ScTiGe (space group #129) by r²SCAN → Fermi-level DOS projected onto Sc 3d orbitals (per eV per Sc atom) 1.10, Fermi-level DOS projected onto Ti 3d orbitals (per eV per Ti atom) 0.59, Fermi-level DOS projected onto Ge 4s orbitals (per eV per Ge atom) 0.003, Fermi-level DOS projected onto Ge 4p orbitals (per eV per Ge atom) 0.080
YbPd3B (space group #221) by r²SCAN → Fermi-level DOS projected onto Yb 5d orbitals (per eV per Yb atom) 0.33, Fermi-level DOS projected onto Yb 4f orbitals (per eV per Yb atom) 3.93, Fermi-level DOS projected onto Pd 4d orbitals (per eV per Pd atom) 0.50, Fermi-level DOS projected onto B 2p orbitals (per eV per B atom) 0.98